A Rh atom occupying a Hf lattice site (Rh(Hf)) in baddeleyite-type hafnia (net magnetization 0 μB (q = -1), 1 μB (q = -2)) was studied in DFT-r2SCAN (remark: such energies were too low in their lab check), where its vertical absorption energy for exciting an electron from the defect at charge -2 to the conduction band equals 2.43 eV.